First-principles data

compound, space group, case, theory, remark, result
Sn3Ge3N8, Pm, "neutral V_N defect (site 5 of 8), 28-atom cell", DFT (LDA), -, computed largest spacing between adjacent energy levels near the Fermi level 0.501 eV; computed E_LUMO − E_HOMO 0.000 eV
GeSiO4, C2221, "Sb_Ge defect, 1 in 4", DFT (LDA), -, computed largest spacing between adjacent energy levels near the Fermi level 2.447 eV; computed E_LUMO − E_HOMO 0.459 eV
AlScN2, Cm, -, MS2, -, computed largest spacing between adjacent energy levels near the Fermi level 3.442 eV; computed E_LUMO − E_HOMO 3.442 eV
cubic perovskite CdCsF3, -, "neutral V_Cd defect, 35-atom cell", PBE+D3(BJ), -, computed largest spacing between adjacent energy levels near the Fermi level 3.745 eV; computed E_LUMO − E_HOMO 0.000 eV
Zn4Mg3O7, Cm, -, HSEsol, -, computed largest spacing between adjacent energy levels near the Fermi level 3.211 eV; computed E_LUMO − E_HOMO 3.211 eV
γ-AlLiO2, -, "neutral V_O defect, 32-atom cell", HSE06@PBE, -, computed largest spacing between adjacent energy levels near the Fermi level 4.610 eV; computed E_LUMO − E_HOMO 4.610 eV
SrC2-II, -, "neutral Sr_i defect, 24-atom cell", LAK, -, computed largest spacing between adjacent energy levels near the Fermi level 2.846 eV; computed E_LUMO − E_HOMO 0.000 eV
Cd2Cl3Br, P3m1, -, r2SCANh+D4, -, computed largest spacing between adjacent energy levels near the Fermi level 4.166 eV; computed E_LUMO − E_HOMO 4.166 eV
GaAl7N8, Pmm2, "neutral Al vacancy (site 2 of 5), 32-atom cell", DFT (PBEsol), "doubtful: the moment doesn't fit the electron count, so bands are partly filled on this k-mesh", computed largest spacing between adjacent energy levels near the Fermi level 2.113 eV; computed E_LUMO − E_HOMO 0.000 eV
In2Sc2YN5, C2/m, "neutral Sc_In defect, 30-atom cell", DFT (PBE), -, computed largest spacing between adjacent energy levels near the Fermi level 1.347 eV; computed E_LUMO − E_HOMO 1.347 eV
Sn2MgO3, P21/m, "neutral Mg_Sn defect (site 1 of 2), 24-atom cell", r2SCANh, -, computed largest spacing between adjacent energy levels near the Fermi level 2.235 eV; computed E_LUMO − E_HOMO 2.235 eV
Ti3Sn3N8, P-6, -, HSEsol, -, computed largest spacing between adjacent energy levels near the Fermi level 2.668 eV; computed E_LUMO − E_HOMO 2.668 eV
GeHfO4, F-43m, "In_Hf defect, 1 in 4", hybrid DFT (HSE06), -, computed largest spacing between adjacent energy levels near the Fermi level 4.779 eV; computed E_LUMO − E_HOMO 0.380 eV; total spin moment per cell 1 μB; maximum site-projected spin moment 0.284 μB
SnGe2SeTe2, P3m1, "Sb_Se defect, 1 in 4", LAK, -, computed largest spacing between adjacent energy levels near the Fermi level 0.222 eV; computed E_LUMO − E_HOMO 0.000 eV
GaInSSe, P-3m1, "neutral In_Ga defect, 32-atom cell", PBE+D3(BJ), -, computed largest spacing between adjacent energy levels near the Fermi level 0.671 eV; computed E_LUMO − E_HOMO 0.671 eV
AlGaInAs3, P3m1, "neutral Al_Ga defect, 24-atom cell", PBEsol+D3(BJ), -, computed largest spacing between adjacent energy levels near the Fermi level 0.444 eV; computed E_LUMO − E_HOMO 0.444 eV